DFT results

(2×1)-reconstructed Ge(100) carrying one Cl on every dimer atom, etch step (*Ge)GeCl3 + F(g) → *Ge• + GeCl3F(g) (F• breaking the last Ge-Ge back bond; once the site has reacted with 2 Cl2), periodic surface cell, 1.28 nm² in area; rev-vdW-DF2//r2SCAN+rVV10 (remark: r2SCAN+rVV10 missed its lab check on barriers; includes the strain of a crowded layer; no saddle was found; semilocal DFT tends to lower or remove radicals' barriers); effective activation energy E_a,eff (largest uphill climb from any state to a later one, desorption included) 0.30 eV
ligand-exchange channel leading from Si(CH3)3(N(CH3)2) + SiCl(CH3)3 to SiCl(CH3)2(N(CH3)2) + Si(CH3)4 in the gas phase; PW6B95-D3(BJ)//ωB97X-D3(BJ) (remark: not checked against measurements); Δ_rH(298 K) -8.9 kJ/mol
4H-silicon carbide (space group P63mc), Be_{Si}, 4H polytype, charge 0, spin 1, on the hexagonal site of Si, about Cs symmetry, nucleus: Si with 4 C at 1.87 to 1.90 Å, 1.87 Å from the atom with the most spin, mean of 2 alike, the higher in isotropic coupling's size of 2 such; PBEsol on HSE06 geometries; Voronoi spin population of the atom 0.010 electrons
reaction Al(Me-amd)* → Al* + Me-amd* on Al/Ru-terminated RuAl(110), Me-amd: N,N'-dimethylacetamidinate; r2SCAN+rVV10//rev-vdW-DF2 (remark: this method puts whole depositions too far uphill; the slab's lower magnetic state isn't used); reaction energy at infinite separation of the adsorbed species 0.32 eV
amorphous indium gallium zinc oxide with an atomic ratio of In:Ga:Zn = 2:3:1, Ga atom (bonded to 4 O; 3.50 Å from the defect) at an O vacancy holding two H (charge +2; as one H on metal and a hydroxyl; the missing O was bonded to 1 In and 2 Ga; nearest metals Ga at 1.9 Å, In at 2.1 Å, Ga at 2.5 Å, In at 3.1 Å and Ga at 3.5 Å); LAK on r2SCAN geometries (remark: such values missed their lab check; a learned potential made the glass); ⁷¹Ga quadrupole coupling C_Q (eQV_zz/h) -17.5 MHz
surface reaction MoO2Br2_ads → MoO2Br_ads + Br_ads on Mo(321) with 6.3 × 10¹⁴ cm⁻² of preadsorbed Br, slab area 1.11 × 10⁻¹⁴ cm² per cell; r2SCAN+rVV10//rev-vdW-DF2 (remark: the same calculation in rev-vdW-DF2 missed its lab check on clean surfaces' barriers; the saddle has no imaginary mode on a rigid slab; the layer rearranges into a higher form than its reference, and a lower one may exist); transition-state energy referenced to the vapor-phase reactant -3.71 eV
amorphous indium gallium zinc oxide with an atomic ratio of In:Ga:Zn = 1:3:2, Ga atom (bonded to 4 O at 1.83 to 1.94 Å), non-defective cell, melt-quench realization 8; r2SCAN with semicore states (remark: such values missed their lab check; a learned potential made the glass); ⁷¹Ga quadrupole coupling C_Q (eQV_zz/h) -29.3 MHz
amorphous indium gallium zinc oxide with an atomic ratio of In:Ga:Zn = 10:1:1, O atom (bonded to 3 In; 3.18 Å from the defect) at interstitial H (charge +1; as a hydroxyl; nearest metals Zn at 2.5 Å, In at 2.7 Å, In at 2.8 Å, In at 2.8 Å and In at 3.4 Å); DFT-r2SCAN (remark: such values missed their lab check; a learned potential made the glass); C_Q (e²qQ/h) of ¹⁷O 4.60 MHz; asymmetry η_Q of the quadrupole coupling tensor 0.88
amorphous indium gallium zinc oxide with an atomic ratio of In:Ga:Zn = 1:4:1, O atom (of a hydroxyl; neighbours Ga at 1.91 Å (which has 4 O), Zn at 2.19 Å (4 O), In at 2.37 Å (6 O); H at 0.989 Å; 0.99 Å from the defect) at interstitial H (charge +1; as a hydroxyl; nearest metals Ga at 2.3 Å, Zn at 2.3 Å, Ga at 2.4 Å, Ga at 2.5 Å and In at 2.8 Å); DFT-r2SCAN (remark: such values missed their lab check; a learned potential made the glass); C_Q (e²qQ/h) of ¹⁷O -4.67 MHz; asymmetry η_Q of the quadrupole coupling tensor 0.55
hydroxylated monoclinic ZrO2(-111), with 4.5 bridging OH per nm², recoil ejection of Zr from the surface, kick along the outward normal to the Zr atom, which has 6 Zr-O bonds to the surface and lies 2.05 Å below the highest atom, 1.33 nm² cell at 0 K, one trajectory after a recoil of 23.0 eV; r2SCAN molecular dynamics (remark: may be off, as the trajectory didn't conserve energy well); increase in potential energy at t = 7.85 fs 1.94 eV; increase in potential energy at t = 16.21 fs 4.75 eV; increase in potential energy at t = 23.68 fs 6.97 eV; increase in potential energy at t = 34.18 fs 9.18 eV; increase in potential energy at t = 47.68 fs 11.57 eV; increase in potential energy at t = 64.18 fs 13.15 eV
gas-phase dissociative ionization e⁻ + Mn(EtCp)(OH) → Mn(OH)⁺ + EtCp + 2 e⁻; r2SCAN-D4//ωB97X-D3(BJ) (remark: not checked against measurements); thermodynamic threshold energy at 0 K 10.56 eV
α-cristobalite SiO2(101) with a single-silanol density of 4.9 nm⁻², loss peak (mostly the O-C stretch of CH3 bonded to O) in the infrared difference spectrum (after less before, reacting groups only, field normal to the surface, 20 cm-1 line width) of the step O-Hf(OMe)3* → O-HfH(OMe)2* + H2C=O (earlier: Hf(OMe)4 monomer binds at O-H and loses OMe as MeOH), computational cell 1.6 nm² in area; r2SCAN+rVV10 (remark: not checked against measurements; the product may have lower forms); lost infrared intensity, normalised to one cell and quoted for a single line of matching height 160 km/mol
cubic scandium oxide (space group Ia-3), Mg_{Sc}-H_{i} complex, charge 0, C1 symmetry, local vibrational mode: the 2nd highest of 3, a bend or wag of H across its bond to O; RPBE at r2SCAN's lattice; harmonic vibrational frequency 1184 cm^-1
Ge-substituted BAs (F-43m, B-site dopant fraction 6.25%, dopant concentration 2.3×10²¹ cm⁻³), neutral dopants in a periodic supercell, undoped r2SCAN lattice parameters, without SOC; TASK on r2SCAN geometries (remark: not checked against measurements); number of conduction electrons per impurity atom 1
amorphous In-Ga oxide (In:Ga = 3:1), H atom (neighbours In at 1.82 Å (which has 5 O), In at 1.94 Å (5 O); nearest O at 2.36 and 2.54 Å) at interstitial H (charge -1; as H on metal; nearest metals In at 1.8 Å, In at 1.9 Å, Ga at 2.8 Å, In at 3.1 Å and In at 3.4 Å); LAK on r2SCAN geometries (remark: such values missed their lab check, which had only other elements; a learned potential made the glass; usually not the lowest form at this charge); electric quadrupole coupling constant C_Q of the ²H nucleus 0.079 MHz; asymmetry η_Q of the quadrupole coupling tensor 0.07
seventh transition state in the aqueous cleavage of the Si-N bond of Si(NH2)3-N(SiH3)2 (a cluster model of silicon nitride) by HF with H3PO4, 3 further explicit waters, etchant at 1 mol/L, its parts already together, associative path; at this point: Si-O breaks; ωB97M-V/SMD//B3LYP-D4; bond order (Wiberg) of the Si–N linkage to the departing fragment 0.73; q_IAO(central Si) 1.73 e; leaving N atom charge (IAO) -1.33 e
wurtzite aluminum nitride, N_{i}, total spin moment of 1 μB in the -2 charge state and 0 μB in the -3 charge state; DD-r2SCAN (remark: one charge is never the lowest (negative U); such barriers missed their lab check, and real ones can be far lower); classical barrier for electron capture at charge state -2 (configuration-coordinate diagram) 0.00 eV; non-radiative electron-capture barrier by Marcus theory, starting from charge state -2 0.01 eV; Marcus barrier height for hole trapping at the defect with charge -3 1.36 eV
As vacancy near the heterointerface of In0.5Ga0.5P grown pseudomorphically on GaAs(001), 4.9 Å inside the GaAs layer from interface no. 1, 4-fold Ga coordination; HISS (remark: one site in one model; shallow levels aren't counted; the defect moves or rebonds away from this site); charge state with minimum formation energy at the GaAs VBM 3 e; lowest-energy charge state with the Fermi level at the GaAs CBM -3 e
unmodified titanium (0001), ordered monolayer of the phosphonic acid C4H11O3P (R-PO(OH)2 → RPO3H* + ½ H2, R = butyl), 3.85 × 10¹⁴ molecules/cm², 2 per cell; BEEF-vdW on rev-vdW-DF2 geometries (remark: this kind of calculation missed its lab check; r2SCAN+rVV10's magnetism here may be an artefact; such changes were mostly too negative; without spin, though the layer may be magnetic); work function difference (coated minus uncoated) -1.92 eV
bond cleavage in adsorbed MoOBr2 yielding MoOBr* + Br* on the Mo/Si termination of tetragonal MoSi2(110); rev-vdW-DF2 (remark: this method puts whole depositions too far uphill); reaction energy at infinite separation of the adsorbed species 0.17 eV
ZrSi2 (space group Cmcm), cleavage on the (101) plane, C49 structure, axes c < a < b, a cut that shares one atomic plane's atoms between the two sides, with Si outermost on one side and Zr and Si on the other; DFT-r2SCAN (remark: this cut was chosen for its relaxed work, and a flat one may break fewer bonds); bonds cut per unit area of the cleavage plane 36.2 per nm²
amorphous Si28B6P4O75 (BPSG, 3 B : 2 P : 14 Si), reaction P=O + HCl → P(Cl)-OH of one molecule with one P=O bond, attack on P at one representative 1.45 Å double bond whose O is attached to 1 P, with P–O distances of 1.45, 1.56, 1.56 and 1.58 Å around the attacked atom; rev-vdW-DF2 on r2SCAN+rVV10 geometries (remark: not checked against measurements; the glass is a bond-switching model; includes a lasting rearrangement of the glass); energy of the pre-reaction complex relative to the gas-phase molecule and the bare glass -0.41 eV
amorphous Ga-Zn-O with Ga:Zn = 2:1, Ga atom (bonded to 4 O; 3.51 Å from the defect) at an O vacancy holding one H (charge -1; as H on metal; the missing O was bonded to 3 Ga; nearest metals Ga at 1.5 Å, Ga at 2.0 Å, Zn at 2.7 Å, Ga at 2.8 Å and Zn at 3.4 Å); DFT-r2SCAN (remark: such values missed their lab check; a learned potential made the glass; metals trap two of the electrons); ⁷¹Ga quadrupole coupling C_Q (eQV_zz/h) 20.5 MHz; asymmetry η_Q of the quadrupole coupling tensor 0.37
wurtzite GaN (space group P63mc), P on N's site next to interstitial F, net spin 1 μB at charge 0 and 0 μB at charge -1; DFT-HSE06 (remark: one charge is never the lowest (negative U); such energies were too low in their lab check); photon energy of vertical emission on electron capture at charge 0, if radiative 1.03 eV; vertical excitation energy from the defect level to the CBM, initial charge state -1 2.70 eV; E_em for hole capture at q = -1 (vertical, if radiative) 0.51 eV; vertical hole photoionization energy of the defect in charge state 0 2.19 eV